DFT (LDA) gives ordered Cr2As0.5P0.5 (P4/mmm, No. 123) (superlattice, 1/1 stacking) (remark: not the ground state) a density of electronic states g(E) within roughly 0.4 eV on either side of the Fermi level of 1.413 states/eV per atom, a spin polarization near the Fermi level of 25.18 %, a highest spin moment of any atom of 1.284 μB, a MAE (positive for easy axis) of -0.004 meV/atom, a MAE per unit volume (positive for easy-axis anisotropy) of -0.051 MJ/m³ and an orbital moment of the most magnetic element of 0.002 μB.

r²SCAN-L gives simple hexagonal tin a density of electronic states g(E) within roughly 0.4 eV on either side of the Fermi level of 0.492 states/eV per atom.

r²SCAN+D3(BJ) predicts that CaAu2Sn2 (C2/m) has a density of electronic states g(E) within roughly 0.4 eV on either side of the Fermi level of 0.341 states/eV per atom.

DFT-HSE06 gives RuBC (Pmm2, No. 25) (superlattice, 1/1 stacking) a density of electronic states g(E) within roughly 0.4 eV on either side of the Fermi level of 0.440 states/eV per atom.

MS2 gives TaMoRh2 (P4/mmm, No. 123) (superlattice, 1/1 stacking) a density of electronic states g(E) within roughly 0.4 eV on either side of the Fermi level of 0.705 states/eV per atom.

DFT-r2SCAN gives CsKRuI6 (R-3m, No. 166) (superlattice, 2/2 stacking) a density of electronic states g(E) within roughly 0.4 eV on either side of the Fermi level of 0.546 states/eV per atom, a spin polarization near the Fermi level of -64.21 % and a highest spin moment of any atom of 1.460 μB.

DFT-PBEsol predicts that Ca2Al4SnGe (Cmmm, No. 65) has a density of electronic states g(E) within roughly 0.4 eV on either side of the Fermi level of 0.428 states/eV per atom.

DFT-r2SCAN predicts that BaSrCaMg (P4mm, No. 99) (superlattice, 1/1 stacking) has a density of electronic states g(E) within roughly 0.4 eV on either side of the Fermi level of 1.083 states/eV per atom and a highest zone-center phonon frequency of the computed cell of 164.5 cm^-1.

optB88-vdW predicts that IrGe (P63/mmc) has a density of electronic states g(E) within roughly 0.4 eV on either side of the Fermi level of 0.352 states/eV per atom.

DFT-PBEsol predicts that Fe2CoAl2Ga2 (Fmmm, No. 69) (superlattice, 1/1 stacking) (remark: doubtful: the average over energy may be far from the value at the Fermi level itself, and can even change the other way) has a density of electronic states g(E) within roughly 0.4 eV on either side of the Fermi level of 0.709 states/eV per atom.

mBEEF predicts that TiCo2AsP (P3m1, No. 156) (superlattice, 1/1 stacking) (remark: doubtful: the average over energy may be far from the value at the Fermi level itself, and can even change the other way) has a density of electronic states g(E) within roughly 0.4 eV on either side of the Fermi level of 0.722 states/eV per atom.

vdW-DF-cx gives IrPtSi2 (Pmc21) (1 + 1 superlattice) a density of electronic states g(E) within roughly 0.4 eV on either side of the Fermi level of 0.166 states/eV per atom.

DFT-PBEsol gives VFe2NiPt (P2/m) (1 + 1 superlattice) (remark: doubtful) a density of electronic states g(E) within roughly 0.4 eV on either side of the Fermi level of 1.128 states/eV per atom, a spin polarization near the Fermi level of -23.94 % and a highest spin moment of any atom of 2.328 μB.

DFT (LDA) predicts that FePdNi2 (P4/mmm, No. 123) has a density of electronic states g(E) within roughly 0.4 eV on either side of the Fermi level of 0.970 states/eV per atom, a spin polarization near the Fermi level of -58.51 % and a highest spin moment of any atom of 2.877 μB.

DFT-r2SCAN gives Hf4AgHgN2 (P-3m1, No. 164) (superlattice, 2/2 stacking) a density of electronic states g(E) within roughly 0.4 eV on either side of the Fermi level of 0.399 states/eV per atom.

DFT-r2SCAN predicts that YSiGe (P6/mmm) (2 + 2 superlattice) has a density of electronic states g(E) within roughly 0.4 eV on either side of the Fermi level of 0.487 states/eV per atom.